Within r²SCAN, Cu2 S6 Ta3 (No. 36) is found to have a stiffness matrix element C<sub>11</sub> of 210 GPa, a stiffness matrix element C<sub>12</sub> of 59.8 GPa, a stiffness matrix element C<sub>13</sub> of 53.3 GPa, a stiffness matrix element C<sub>22</sub> of 208 GPa, a stiffness matrix element C<sub>23</sub> of 50.6 GPa and a stiffness matrix element C<sub>33</sub> of 212 GPa. Al3 Co4 Si1 (No. 123) was studied in r²SCAN, where its stiffness matrix element C<sub>11</sub> equals 332 GPa, its stiffness matrix element C<sub>12</sub> equals 138 GPa, its stiffness matrix element C<sub>13</sub> equals 144 GPa, its stiffness matrix element C<sub>33</sub> equals 305 GPa, its stiffness matrix element C<sub>44</sub> equals 153 GPa and its stiffness matrix element C<sub>66</sub> equals 151 GPa. ordered ZrTe<sub>0.5</sub>Se<sub>1.5</sub> (No. 12) was studied in r2SCAN+rVV10, where its stiffness matrix element C<sub>11</sub> equals 36.8 GPa, its stiffness matrix element C<sub>12</sub> equals 8.5 GPa, its stiffness matrix element C<sub>13</sub> equals 23.2 GPa, its stiffness matrix element C<sub>22</sub> equals 103 GPa, its stiffness matrix element C<sub>23</sub> equals 22.1 GPa and its stiffness matrix element C<sub>33</sub> equals 72.3 GPa. Cu1 F1 O2 Sr2 (No. 166) was studied in r²SCAN, where its stiffness matrix element C<sub>11</sub> equals 95.2 GPa, its stiffness matrix element C<sub>12</sub> equals 63.1 GPa, its stiffness matrix element C<sub>13</sub> equals 45.5 GPa, its stiffness matrix element C<sub>33</sub> equals 63.5 GPa, its stiffness matrix element C<sub>44</sub> equals 18.0 GPa and its stiffness matrix element C<sub>14</sub> equals -2.0 GPa. Within r²SCAN, In5 Sn1 Sr2 (No. 107) is found to have a stiffness matrix element C<sub>11</sub> of 79.1 GPa, a stiffness matrix element C<sub>12</sub> of 15.6 GPa, a stiffness matrix element C<sub>13</sub> of 21.1 GPa, a stiffness matrix element C<sub>33</sub> of 34.8 GPa, a stiffness matrix element C<sub>44</sub> of 18.5 GPa and a stiffness matrix element C<sub>66</sub> of 28.0 GPa. O9 Rb2 Ti4 (No. 12) was studied in r²SCAN, where its stiffness matrix element C<sub>46</sub> equals -7.3 GPa. SmRhBi (Pnma) was studied in r²SCAN, where its stiffness matrix element C<sub>44</sub> equals 34.3 GPa, its stiffness matrix element C<sub>55</sub> equals 39.4 GPa and its stiffness matrix element C<sub>66</sub> equals 31.6 GPa. Within r2SCAN+U, ErNiO<sub>3</sub> perovskite (No. 14) is found to have a stiffness matrix element C<sub>44</sub> of 116 GPa, a stiffness matrix element C<sub>55</sub> of 83.7 GPa, a stiffness matrix element C<sub>66</sub> of 105 GPa, a stiffness matrix element C<sub>15</sub> of -0.4 GPa, a stiffness matrix element C<sub>25</sub> of -4.3 GPa and a stiffness matrix element C<sub>35</sub> of 7.7 GPa. Pd1 Rh1 Sn2 Sr1 (No. 129) was studied in r²SCAN, where its stiffness matrix element C<sub>11</sub> equals 131 GPa, its stiffness matrix element C<sub>12</sub> equals 60.1 GPa, its stiffness matrix element C<sub>13</sub> equals 72.8 GPa, its stiffness matrix element C<sub>33</sub> equals 126 GPa, its stiffness matrix element C<sub>44</sub> equals 36.5 GPa and its stiffness matrix element C<sub>66</sub> equals 43.3 GPa. Cu2 Te1 (No. 12) was studied in r2SCAN+rVV10, where its stiffness matrix element C<sub>44</sub> equals 12.7 GPa, its stiffness matrix element C<sub>55</sub> equals 11.8 GPa, its stiffness matrix element C<sub>66</sub> equals 43.6 GPa, its stiffness matrix element C<sub>15</sub> equals 9.8 GPa, its stiffness matrix element C<sub>25</sub> equals -4.5 GPa and its stiffness matrix element C<sub>35</sub> equals 0.6 GPa. Ba2ScCl7 (P21) was studied in r2SCAN+rVV10, where its stiffness matrix element C<sub>11</sub> equals 49.9 GPa, its stiffness matrix element C<sub>12</sub> equals 21.0 GPa, its stiffness matrix element C<sub>13</sub> equals 19.3 GPa, its stiffness matrix element C<sub>22</sub> equals 53.1 GPa, its stiffness matrix element C<sub>23</sub> equals 22.4 GPa and its stiffness matrix element C<sub>33</sub> equals 35.8 GPa. Ag1 Te5 (No. 63) was studied in r2SCAN+rVV10, where its stiffness matrix element C<sub>44</sub> equals 9.8 GPa, its stiffness matrix element C<sub>55</sub> equals 9.0 GPa and its stiffness matrix element C<sub>66</sub> equals 9.0 GPa. Within r²SCAN, As4 Ca2 Hf1 Zr1 (No. 10) is found to have a stiffness matrix element C<sub>44</sub> of 63.8 GPa, a stiffness matrix element C<sub>55</sub> of 63.3 GPa, a stiffness matrix element C<sub>66</sub> of 55.0 GPa, a stiffness matrix element C<sub>15</sub> of -19.4 GPa, a stiffness matrix element C<sub>25</sub> of 19.6 GPa and a stiffness matrix element C<sub>35</sub> of 0.0 GPa. Within r²SCAN, CaMgSi (P-62m) is found to have a stiffness matrix element C<sub>11</sub> of 113 GPa, a stiffness matrix element C<sub>12</sub> of 20.9 GPa, a stiffness matrix element C<sub>13</sub> of 25.4 GPa, a stiffness matrix element C<sub>33</sub> of 111 GPa and a stiffness matrix element C<sub>44</sub> of 50.4 GPa. Ge1 In1 Rh2 (No. 59) was studied in r²SCAN, where its stiffness matrix element C<sub>11</sub> equals 181 GPa, its stiffness matrix element C<sub>12</sub> equals 119 GPa, its stiffness matrix element C<sub>13</sub> equals 136 GPa, its stiffness matrix element C<sub>22</sub> equals 271 GPa, its stiffness matrix element C<sub>23</sub> equals 101 GPa and its stiffness matrix element C<sub>33</sub> equals 184 GPa. La4 Sb1 Sn1 Te2 (No. 10) was studied in r2SCAN+rVV10, where its stiffness matrix element C<sub>11</sub> equals 93.2 GPa, its stiffness matrix element C<sub>12</sub> equals 28.7 GPa, its stiffness matrix element C<sub>13</sub> equals 42.6 GPa, its stiffness matrix element C<sub>22</sub> equals 96.9 GPa, its stiffness matrix element C<sub>23</sub> equals 43.9 GPa and its stiffness matrix element C<sub>33</sub> equals 81.5 GPa. Within r2SCAN+U, cubic Mn-I boracite (Mn<sub>3</sub>B<sub>7</sub>O<sub>13</sub>I) is found to have a stiffness matrix element C<sub>11</sub> of 314 GPa, a stiffness matrix element C<sub>12</sub> of 81.9 GPa and a stiffness matrix element C<sub>44</sub> of 75.1 GPa. B4 Cu1 Lu2 O10 (No. 14) was studied in r²SCAN, where its stiffness matrix element C<sub>46</sub> equals 3.4 GPa. Ba2 La1 Se4 Sr1 (No. 10) was studied in r2SCAN+rVV10, where its stiffness matrix element C<sub>44</sub> equals 42.4 GPa, its stiffness matrix element C<sub>55</sub> equals 41.2 GPa, its stiffness matrix element C<sub>66</sub> equals 29.9 GPa, its stiffness matrix element C<sub>15</sub> equals -16.0 GPa, its stiffness matrix element C<sub>25</sub> equals 16.6 GPa and its stiffness matrix element C<sub>35</sub> equals -0.2 GPa. Within r²SCAN, Au1 Cu1 Mg1 Rh1 (No. 47) is found to have a stiffness matrix element C<sub>44</sub> of 84.7 GPa, a stiffness matrix element C<sub>55</sub> of 84.9 GPa and a stiffness matrix element C<sub>66</sub> of 79.7 GPa. Within r²SCAN, Co1 Nb1 Ni1 Zn1 (No. 216) is found to have a stiffness matrix element C<sub>11</sub> of 257 GPa, a stiffness matrix element C<sub>12</sub> of 156 GPa and a stiffness matrix element C<sub>44</sub> of 130 GPa. Within r²SCAN, Mo5CrGa2 (P-4m2) is found to have a stiffness matrix element C<sub>11</sub> of 419 GPa, a stiffness matrix element C<sub>12</sub> of 121 GPa, a stiffness matrix element C<sub>13</sub> of 114 GPa, a stiffness matrix element C<sub>33</sub> of 415 GPa, a stiffness matrix element C<sub>44</sub> of 105 GPa and a stiffness matrix element C<sub>66</sub> of 104 GPa. Within r²SCAN, Mo1 Rh1 Ti1 Zr1 (No. 99) is found to have a stiffness matrix element C<sub>11</sub> of 223 GPa, a stiffness matrix element C<sub>12</sub> of 189 GPa, a stiffness matrix element C<sub>13</sub> of 121 GPa, a stiffness matrix element C<sub>33</sub> of 297 GPa, a stiffness matrix element C<sub>44</sub> of 49.4 GPa and a stiffness matrix element C<sub>66</sub> of 56.0 GPa. Within r²SCAN, HgMoO4 (C2/c) is found to have a stiffness matrix element C<sub>11</sub> of 248 GPa, a stiffness matrix element C<sub>12</sub> of 85.3 GPa, a stiffness matrix element C<sub>13</sub> of 62.0 GPa, a stiffness matrix element C<sub>22</sub> of 80.3 GPa, a stiffness matrix element C<sub>23</sub> of 27.0 GPa and a stiffness matrix element C<sub>33</sub> of 112 GPa.